Calculated properties

Calculations on N on O's site next to Si on Zr's site in monoclinic ZrO2 in P21/c (charge +2, at a 3-fold site of O, C1 symmetry) with r²SCAN yield a N–O bond length at the defect of 1.371 angstrom, an average distance between the defect Si atom and 3 neighboring O atoms of 1.718 angstrom and a total magnetic moment (spin contribution) of 1 μB.